Simulation summary

HSE06 hybrid DFT predicts that monoclinic Zr8N2O (space group C2/m, #12) (remark: doubtful: it includes the strain energy of another functional's geometry) has a heat of formation of -1.26 eV atom⁻¹.
MACE-MPA-0 (machine-learned potential) gives tetragonal LaTiPt2Zn (space group I-4m2, #119) a heat of formation of -0.87 eV atom⁻¹.
DFT (PBEsol) gives In6P2As3Sb (space group P2/m) a heat of formation of -0.02 eV atom⁻¹.
BEEF-vdW gives monoclinic Sc2Ni3SnGe (space group Pm, #6) a heat of formation of -0.59 eV atom⁻¹.
PET-MAD-S 1.6 (machine-learned potential) predicts that monoclinic Pt7Ag4 (space group C2/m, #12) has a heat of formation of -0.04 eV atom⁻¹.
optB88-vdW predicts that an atomically thin sheet of trigonal Hf3S2SeTe3 (space group P31m, #157) (1-layer) has a heat of formation of -1.20 eV atom⁻¹.
HSE06 hybrid DFT gives monoclinic Mg2Cd2TeSe3 (space group C2, #5) a heat of formation of -1.01 eV atom⁻¹.
MACE-MPA-0 (machine-learned potential) gives orthorhombic PdPt2AgO6 (space group Cmmm, #65) a heat of formation of -0.60 eV atom⁻¹.
In the lab, SnSe2 (P-3m1) shows a formation enthalpy of -124.7 kJ/mol (298 K). WC gives orthorhombic tin diselenide (SnSe2) (space group Fdd2, #43) (remark: doubtful: it includes the strain energy of another functional's geometry) a heat of formation of -0.21 eV atom⁻¹.
BLYP gives monoclinic Sc2AlIn3Te8 (space group C2/m, #12) (remark: doubtful: it includes the strain energy of another functional's geometry) a heat of formation of -0.65 eV atom⁻¹.
r2SCAN meta-GGA gives monoclinic Zr3Ga3Al (space group C2/m, #12) a heat of formation of -0.69 eV atom⁻¹.
DFT-LDA gives monoclinic Ga2SeS (space group Cm, #8) a heat of formation of -0.66 eV atom⁻¹.
HSE06 hybrid DFT predicts that tetragonal Ag2CdGeTe4 (space group I-4, #82) has a heat of formation of -0.27 eV atom⁻¹.
DFT (PBEsol) gives HfTiCr6C4N4 (space group P-1) (remark: doubtful: it relaxed to a cell whose proportions differ from the given one's by over 8%) a heat of formation of -0.50 eV atom⁻¹.
PET-MAD-S 1.6+D3(BJ) (machine-learned potential) gives triclinic ReSTe (space group P-1, #2) a heat of formation of -0.43 eV atom⁻¹.
PET-MAD-S 1.6 (machine-learned potential) predicts that Nb4Mo3WB4 (space group Cm) has a heat of formation of -0.56 eV atom⁻¹.